Calculated properties

amorphous InGaZnO4 generated with a cooling rate of 270 K/ps, In atom (neighbours O at 2.10, 2.11, 2.12, 2.12 and 2.29 Å; nearest metal Ga at 3.33 Å; 2.24 Å from the defect) at an O vacancy (charge +2; the missing O was bonded to 3 In and 1 Ga; nearest metals In at 2.0 Å, In at 2.2 Å, Ga at 2.8 Å, In at 2.8 Å and In at 3.5 Å) by HSE06 ΔSCF on r2SCAN geometries (remark: not checked against measurements; a learned potential made the glass; the structure isn't a minimum in HSE06; includes a lasting rearrangement of the glass; without the cell's charged background, about 0.2 eV higher per unit of positive charge) → core-level In 3d binding-energy shift (relative to its element's mean in the defect-free film) 0.18 eV